reaction Ru(dmbd)(CO)3(g) + Al(C2H5)3(g) → RuAl(s) + dmbd(g) + 3 C2H4(g) + 3 CO(g) + 3/2 H2(g), dmbd: 2,3-dimethylbutadiene by optB88-vdW//rev-vdW-DF2 (remark: this method missed its lab check, putting depositions too far uphill) → reaction energy (electronic) 4.22 eV, ΔG$_{rxn}$ (200 °C, each gas at 1 bar) -0.61 eV, ΔG$_{rxn}$ (300 °C, each gas at 1 bar) -1.49 eV, ΔG$_{rxn}$ (400 °C, each gas at 1 bar) -2.36 eV
bare Al(111), band of the Al-O stretch of O bonded to Al and Mo (mixed with the Mo-O stretch of O bonded to Al and Mo; the lower in wavenumber of 2 such; one mode per cell) at the reacting site after the step MoO2Cl2 → MoO2Cl* + Cl*, 1.1 nm² cell by DFT (PBEsol) (remark: the product may have lower forms) → bond length averaged over the stretching bonds 1.829 angstrom
adsorbed SiH$_{2}$Cl$_{2}$ on the mixed Co/Si-terminated (100) surface of CoSi with an ethylcyclopentadienyl (EtCp) precoverage of 1.9 per nm², slab cell with a surface area of 1.56 nm² by rev-vdW-DF2 (remark: it may split as it lands) → total net Bader charge summed over the adsorbate atoms -0.33 e, ΔΦ$_{ads}$ 0.32 eV, highest harmonic wavenumber of the adsorbate 2120 cm⁻¹
anatase TiO2 in I41/amd, Ni on Ti's site, net spin 2 μB at charge +2 and 1 μB at charge +1 by DD-r²SCAN (remark: the same atoms are lower as another defect; from an extrapolated curve; such values missed their lab check) → relaxation energy in charge state +2, from the equilibrium geometry of charge state +1 1.17 eV, mean number of phonons emitted (Huang–Rhys factor) on relaxing in charge state +2 from the charge +1 geometry 29
bixbyite In2O3 in Ia-3, Zr on In's site next to a vacancy of In, charge -1, spin 1/2, on the In site with 6 O at a mean 2.18 Å and the In site with 6 O at a mean 2.19 Å, about C1 symmetry, nucleus: Zr with 6 O at 1.97 to 2.26 Å, part of the defect, 5.37 Å from the atom with the most spin by r²SCAN on HSE06 geometries (remark: this charge is never the stable one) → N↑ − N↓ in the atom's Voronoi cell 0.000 electrons
substitutional H at a top-layer Si site of the Si-terminated TaSi$_{2}$(10-12) surface, H at the side of the vacancy, vacancy formation included by BEEF-vdW on rescaled rev-vdW-DF2 geometries (remark: the same calculation in rev-vdW-DF2 missed its lab check on pure metals) → replacement energy of Si by H, with ½ H$_{2}$(g) as the H source and solid Si as the Si reservoir 0.78 eV, solute segregation energy (zero at the corresponding site 4.2 Å deep, negative where this site is more stable) -1.82 eV
the reaction CH3OH* → CH3O* + H* on Ir(111) precovered with 7.8 Cl per nm², 1.03 nm² cell by RPBE//rev-vdW-DF2 (remark: not checked against measurements; the layer rearranges into a higher form than its reference, and a lower one may exist; the search may have missed a lower arrangement of the layer) → reaction energy with each species adsorbed separately 1.09 eV
clean InP(110) slab, etch step SF6(g) → 2 F (each on 1 In) + SF4 (near the surface, with no covalent bond to it) (SF6 breaking its S-F bond), 1.47 nm² slab cell by RPBE//r²SCAN+rVV10 (remark: not checked against measurements; a spin crossing wasn't calculated) → energy barrier from the adsorbed state 0.59 eV, E$_{TS}$ relative to the separated reactants 0.78 eV, overall activation energy, taken as the largest climb from any state to a later one 0.78 eV